Al/anatase TiO$_{2}$(101) (single adatom, bare surface) was studied in r2SCAN+rVV10, where its nearest-neighbor O distance at the saddle point of the minimum-barrier hop equals 1.75 Å, its adatom z coordinate at the saddle point of the easiest hop, with the clean surface's topmost atom at z = 0 equals 1.69 Å, its Bader charge at the transition state of the lowest-barrier hop equals 0.93 e and its absolute Hirshfeld spin moment of the adatom at the saddle point of the easiest hop equals 0.00 μB.